Computed values

## monoclinic PtCoLa$_4$ (space group C2/c, #15)
DFT (r2SCAN) results
distance between the nearest lanthanum and cobalt atoms: 2.42 Å
distance between the nearest lanthanum and platinum atoms: 3.03 Å

## Au3Sb (space group Pnma)
DFT (r2SCAN) results
shortest Au–Au bond length: 2.78 Å
distance between the nearest gold and antimony atoms: 2.84 Å

## CaEuRh2In4 (space group Amm2)
DFT (r2SCAN) results
distance between the nearest rhodium and indium atoms: 2.76 Å
distance between the nearest calcium and rhodium atoms: 2.91 Å
distance between the nearest europium and rhodium atoms: 2.91 Å

## Nb2Mn21B6 (space group Fm-3m)
DFT (r2SCAN) results
distance between the nearest manganese and boron atoms: 2.13 Å
shortest Mn–Mn bond length: 2.42 Å
distance between the nearest niobium and manganese atoms: 2.55 Å

## hexagonal VAlLa$_3$Se$_7$ (space group P6$_3$, #173)
r²SCAN+rVV10 results
distance between the nearest aluminum and selenium atoms: 2.35 Å
distance between the nearest vanadium and selenium atoms: 2.67 Å
distance between the nearest lanthanum and selenium atoms: 3.00 Å

## tetragonal Zn$_4$Ta$_3$ (space group I4/mmm, #139)
DFT (r2SCAN) results
shortest Zn–Zn bond length: 2.62 Å
distance between the nearest tantalum and zinc atoms: 2.81 Å

## Ni6Pd5Pt (space group Immm)
DFT (r2SCAN) results
distance between the nearest nickel and platinum atoms: 2.60 Å
distance between the nearest nickel and palladium atoms: 2.61 Å

## monoclinic Nb$_2$CuS$_6$ (space group C2/m, #12)
r²SCAN+rVV10 results
distance between the nearest copper and sulfur atoms: 2.25 Å
distance between the nearest niobium and sulfur atoms: 2.48 Å

## Tl3Mn2ScSe6 (space group C2/m)
DFT (r2SCAN) results
distance between the nearest manganese and selenium atoms: 2.63 Å
distance between the nearest scandium and selenium atoms: 2.71 Å
distance between the nearest thallium and selenium atoms: 3.19 Å

## tetragonal Ru$_5$MnZr$_2$Si$_2$ (space group P4/mbm, #127)
DFT (r2SCAN) results
distance between the nearest ruthenium and silicon atoms: 2.33 Å
distance between the nearest manganese and ruthenium atoms: 2.66 Å
distance between the nearest zirconium and silicon atoms: 2.72 Å

## tetragonal In$_5$PdLa (space group P4/mmm, #123)
DFT (r2SCAN) results
distance between the nearest palladium and indium atoms: 2.81 Å
shortest In–In bond length: 2.99 Å
distance between the nearest lanthanum and indium atoms: 3.33 Å

## orthorhombic VPaO$_4$ (space group Cmmm, #65)
DFT (r2SCAN) results
distance between the nearest vanadium and oxygen atoms: 1.94 Å
distance between the nearest protactinium and oxygen atoms: 2.11 Å

## orthorhombic InAu$_3$Mg$_2$La$_3$ (space group Amm2, #38)
DFT (r2SCAN) results
distance between the nearest magnesium and gold atoms: 2.78 Å
distance between the nearest gold and indium atoms: 2.94 Å
distance between the nearest lanthanum and gold atoms: 3.15 Å

## rhombohedral Pd$_2$Eu$_3$ (space group R$\bar{3}$, #148)
DFT (r2SCAN) results
shortest Pd–Pd bond length: 2.90 Å
distance between the nearest europium and palladium atoms: 2.99 Å

## cubic Rh$_3$Y$_2$La$_2$ (space group I2$_1$3, #199)
DFT (r2SCAN) results
distance between the nearest lanthanum and rhodium atoms: 2.76 Å
distance between the nearest yttrium and rhodium atoms: 2.89 Å

## orthorhombic Co$_2$CuNaF$_8$ (space group Cmmm, #65)
r²SCAN+U results
distance between the nearest copper and fluorine atoms: 1.91 Å
distance between the nearest cobalt and fluorine atoms: 1.98 Å
distance between the nearest sodium and fluorine atoms: 2.16 Å

## tetragonal Ga$_4$CoCa$_2$Ge$_2$ (space group I4/mmm, #139)
DFT (r2SCAN) results
distance between the nearest cobalt and gallium atoms: 2.45 Å
distance between the nearest gallium and germanium atoms: 2.74 Å
distance between the nearest calcium and germanium atoms: 2.99 Å

## monoclinic V$_4$Mn$_2$O$_9$ (space group C2/c, #15)
r²SCAN+U results
distance between the nearest vanadium and oxygen atoms: 1.87 Å
distance between the nearest manganese and oxygen atoms: 2.06 Å

## monoclinic K2ZnSbH (space group P21/m)
r²SCAN+rVV10 results
distance between the nearest zinc and hydrogen atoms: 1.67 Å
distance between the nearest zinc and antimony atoms: 2.60 Å
distance between the nearest potassium and hydrogen atoms: 2.76 Å

## NaV3(PO4)3 (space group Ima2)
r²SCAN+U results
distance between the nearest phosphorus and oxygen atoms: 1.51 Å
distance between the nearest vanadium and oxygen atoms: 2.00 Å
distance between the nearest sodium and oxygen atoms: 2.56 Å

## orthorhombic PtGeAs (space group Pbca, #61)
DFT (r2SCAN) results
distance between the nearest germanium and arsenic atoms: 2.46 Å
distance between the nearest platinum and germanium atoms: 2.46 Å

## orthorhombic ZnSr$_2$Si (space group Amm2, #38)
DFT (r2SCAN) results
distance between the nearest zinc and silicon atoms: 2.53 Å
distance between the nearest strontium and zinc atoms: 3.23 Å
distance between the nearest strontium and silicon atoms: 3.31 Å

## monoclinic AlAg$_2$La$_8$ (space group C2/m, #12)
DFT (r2SCAN) results
distance between the nearest lanthanum and silver atoms: 3.17 Å
distance between the nearest lanthanum and aluminum atoms: 3.22 Å

## tetragonal SrBa$_3$Cl$_8$ (space group I4/mmm, #139)
r²SCAN+rVV10 results
distance between the nearest strontium and chlorine atoms: 3.05 Å
distance between the nearest barium and chlorine atoms: 3.14 Å